Calculated properties

Task: estimate the PET-OMat-S (machine-learned potential) result for tetragonal Rh₃Ru (space group I4/mmm, tetragonal) (remark: without LO-TO splitting).
Answer: ω_max(Γ) 200 cm⁻¹

Q: What does LDA give for orthorhombic AlGa₂RuSc₃Zn₂ (space group Amm2, orthorhombic)?
A: The calculated band gap Eg is 0.00 eV.

Q: What does PBEsol give for monoclinic CNbTa₃ (space group C2/m, monoclinic)?
A: The volume is 15.3 Å³ per atom.

Q: What does HSE06+SOC give for a neutral vacancy on the Rb sublattice (V_Rb) (7-fold site) in monoclinic FeI₄Rb₂ (space group P2₁, monoclinic) (28-atom cell) (remark: doubtful)?
A: The calculated max. energy gap near EF is 1.680 eV.

Task: estimate the r2SCAN result for an Au dopant on an Ag site (Au_Ag) (next to 8 Ag, 2 In and 2 Sb) in tetragonal Ag₆InSb (space group P4/mmm, tetragonal) (1 in 24).
Answer: ΔE_sub -0.16 eV

Q: What does HSE06 give for the hexagonal Hf₄InMgN₂ (112̄0) surface (space group P6̄m2, hexagonal) (4.8 Å film)?
A: The vacuum work function is 3.52 eV.

Q: What does HSE06 give for an Y dopant on a Sr site (Y_Sr) in orthorhombic O₆Sc₂SrTi (space group Pmn2₁, orthorhombic) (1 in 4)?
A: The calculated max. energy gap near EF is 2.713 eV, the calculated ε(lowest unoccupied) − ε(highest occupied) is 2.143 eV, the net spin magnetization integrated over the cell is 1 Bohr magnetons and the largest atomic spin magnetic moment is 0.737 Bohr magnetons.

Q: What does r2SCAN+D3(BJ) give for a Si dopant on a P site (Si_P) in hexagonal bismuth(III) phosphate (space group P3₁21, trigonal) (1 in 6)?
A: The net spin magnetization integrated over the cell is 1 Bohr magnetons and the largest atomic spin magnetic moment is 0.117 Bohr magnetons.

Task: estimate the r2SCAN result for the hcp cobalt (0001) surface (17.9 Å film).
Answer: electronic density of states near the Fermi level (within about 0.2 eV) 0.689 states/eV per atom, spin polarisation near the Fermi level -63.60 %, largest atomic spin magnetic moment 1.950 Bohr magnetons and orbital moment m_orb of the most strongly magnetic element 0.082 Bohr magnetons

Q: What does HSE06 give for the orthorhombic dihafnium nitride (001) surface (space group Pnnm, orthorhombic) (4.8 Å film) (remark: doubtful: it includes the strain energy of another functional's geometry)?
A: The specific surface energy is 2.49 J/m^2.

Q: What does PBEsol give for a neutral vacancy on the Se sublattice (V_Se) (4-fold site) in cubic Co₄InSe₈ (space group F4̄3m, cubic) (26-atom cell, from the pure elements)?
A: The energy of formation is 1.33 eV.

Q: What does HSEsol give for a Cd dopant on a Ga site (Cd_Ga) in trigonal CGaNSc₃ (space group P3̄m1, trigonal) (1 in 6)?
A: The electronic density of states near the Fermi level (within about 0.4 eV) is 0.404 states/eV per atom.

Task: estimate the r2SCAN result for a Rh dopant on a Ti site (Rh_Ti) (site 2 of 2) in Ni3Ti-type Pt₃Ti (1 in 12).
Answer: a-axis lattice constant 5.550 Å, lattice constant c 9.039 Å, average of the 12 shortest interatomic distances from the doping site 2.809 Å and lattice volume change on a per-atom basis -0.027 %

Q: What does r2SCAN+SOC give for a Ge dopant on an Al site (Ge_Al) (next to 6 Al and 6 Ti) in r-Al₂Ti (1 in 16)?
A: The electronic density of states near the Fermi level (within about 0.4 eV) is 0.438 states/eV per atom.

Task: estimate the HSE06 result for Al2AsSb (space group P3m1).
Answer: volume 26.0 Å³ per atom

Q: What does PBEsol give for a Ge dopant on an In site (Ge_In) (14-fold site) in tetragonal In₃LaY₂ (space group P4/mmm, tetragonal) (1 in 12)?
A: The ΔE_sub is -0.03 eV.